polar orthorhombic HfO2 (space group 29) with cation-site Tb at 6.25% and compensating O vacancies on 1.56% of the O sublattice, zero pressure, single Hf30Tb2O63 SQS realization, lowest switching path found with all atoms free to move independently, 32 f.u.; DFT (LDA) (remark: not checked against measurements); barrier height for polarization switching: 48.6 meV per formula unit
wurtzite ZnO co-doped with Na (4.17% of cation sites) and Ga (4.17% of cation sites), zero pressure, single Zn44Na2Ga2O48 SQS realization, lowest switching path found with all atoms free to move independently, 48 f.u.; DFT-PBEsol (remark: not checked against measurements); barrier height for polarization switching: 52.6 meV per formula unit